Simulation summary

- NaCdSbS3 (C2/c), neutral S vacancy (6-fold site), 24-atom cell, from the pure elements: PET-OMat-S (machine-learned potential) defect formation energy 1.9 eV
- C2 Ge1 Si1 (R3m), neutral V_Ge, 28-atom cell: r²SCAN+D3(BJ) calculated gap between the highest occupied and lowest unoccupied levels 0.000 eV
- Cu2 Ga2 Y1 (P4/nmm), neutral Ga_Cu (4-fold site), 30-atom cell, from the pure elements: BEEF-vdW (remark: doubtful: it includes the strain energy of another functional's geometry) defect formation energy -0.3 eV
- Br4 Cl4 Mg1 Na4 Zn1 (Immm): DFT (PBEsol) average volume per atom 25 A^3/atom
- Ge1 Ir1 Mn1 Zr1 (F-43m): DFT (r2SCAN) average volume per atom 15 A^3/atom
- Sc3 Te4(110) slab (C2/m), 7.8 Å film: DFT (PBEsol) electronic density of states near the Fermi level (within about 0.2 eV) 0.647 states/eV per atom
- Pd7Ni5, (100) film, about 11 Å thick, with Cu for the outermost Ni: DFT (r2SCAN) electronic density of states near the Fermi level (within about 0.2 eV) 0.754 states/eV per atom, electron spin polarization in an energy window around E_F -51.38 %, maximum local spin moment 1.153 Bohr magnetons
- Al1 Ca4 Sn3(101) slab (I4/mcm), 5.3 Å film: DFT (LDA) electronic density of states near the Fermi level (within about 0.2 eV) 0.653 states/eV per atom
- Al2 Fe3 Ga1 (P4/mmm): HISS calculated electronic band gap 0.0 eV
- selenium monosulfide (SeS) (P2₁2₁2₁), Cl_Se (site 2 of 2), 1 in 16: HSE06+D3(BJ) calculated gap between the highest occupied and lowest unoccupied levels 1.260 eV, net spin magnetisation per cell 1 Bohr magnetons, maximum local spin moment 0.351 Bohr magnetons
- Cl5 Cs2 In1 (P4/mmm), Te_Cl (6-fold site), 1 in 20: DFT (r2SCAN) cell parameter a 7.674 Å, c-axis lattice parameter 5.237 Å, avg. dopant–NN distance (2 neighbors) 2.859 Å, volumetric strain based on volume per atom 6.367 %
- InAl5N5P (Cm), neutral P-on-N antisite (site 4 of 5), 36-atom cell, from the pure elements: N12 (remark: doubtful: it includes the strain energy of another functional's geometry) defect formation energy 2.3 eV
- Ag2HgGeS3Te (Cm): DFT (r2SCAN) average volume per atom 25 A^3/atom
- Pb8 Pd7 (P2/m): PET-MAD-S 1.6 (machine-learned potential) average volume per atom 22 A^3/atom
- P1 W3 (C2), Te_P, 1 in 8: DFT (r2SCAN) substitution energy E_sub 4.8 eV
- Pt1 Rh2 Ru1(100) slab (I-4m2), 9.5 Å film: TM work function Φ 5.2 eV
- Be1 Br3 Tl1 (C2/m): PET-MAD-S 1.6 (machine-learned potential) (remark: without LO-TO splitting) highest optical phonon frequency at Γ 532 cm^-1
- Al1 In4 P2 Sb3(010) slab (Imm2), 8.8 Å film: WC E_vac − E_VBM 4.4 eV
- Ga3 In1 Se3 Te1 (Cm), 2D slab, 2 layers: r²SCAN+D3(BJ) m_e* 0.16 m0
- Ag1 Br4 H2 Rb1(010) slab (I222), 12.1 Å film: TASK E_vac − E_VBM 6.2 eV
- Al2 Ca1 Te4 (P4/nbm): DFT (r2SCAN) m_e* 0.28 m0
- As1 K1(001) slab (P2₁2₁2₁), 5.8 Å film: PET-OMAD-S (machine-learned potential) γ_surf 0.2 J/m^2
- Ag2 Au8 Sc1 (C2/m): DFT (PBEsol) lowest q = 0 optical phonon frequency ν_opt (minus sign if imaginary) 59.93 cm^-1
- La2CrFeB8 (Amm2): PET-OMat-S (machine-learned potential) G_VRH 136.3 GPa, VRH-averaged elastic modulus E 324.9 GPa, highest phonon frequency at q = 0 for the cell used in the calculation 902.0 cm^-1, Poisson's ratio (Voigt–Reuss–Hill average) 0.192, v_L (polycrystal) 7.651 km/s, aggregate shear-wave velocity V_S 4.724 km/s